Crystal  Theory  Remark  E(substitutional C) − E(most stable C state there) [eV]  Relative energy of interstitial C, referenced to the most stable C state there [eV]
C diffusion along the Σ11 (113)[1-10] symmetric tilt grain boundary in bcc Mo  r2SCAN  this method missed its lab check  2.00  0.00